DFT results

1. amorphous InGaZnO4, O atom (neighbours Zn at 1.95 Å (which has 4 O), In at 2.07 Å (5 O), In at 2.12 Å (6 O); 2.51 Å from the defect) at interstitial H (charge -1; as H on metal; nearest metals Zn at 1.7 Å, Zn at 1.8 Å, In at 2.2 Å, Zn at 2.5 Å and In at 3.2 Å): r2SCAN (remark: such values missed their lab check; a learned potential made the glass; usually not the lowest form at this charge) ¹⁷O quadrupolar coupling constant C_Q 5.13 MHz, quadrupolar asymmetry parameter ηQ 0.51
2. (101) surface of α-cristobalite SiO2 with a single-silanol density of 4.9 nm⁻², C atom (in C4H11NSi; bonded to 2 H and N) of the adsorbed product of the step O-SiMe2(NMe2)* + H → O-SiMe2(NMeCH2)* + H2 (earlier: SiMe2(NMe2)2 binds at O-H and loses NMe2 as HNMe2), coverage 0.61 per nm²: PBEsol ΔSCF on r²SCAN+rVV10 geometries (remark: not checked against measurements; the product may have lower forms; about the mean of a spin-split line) C 1s XPS chemical shift vs. C bonded to 3 H and one N in gas-phase BDMADMS -0.50 eV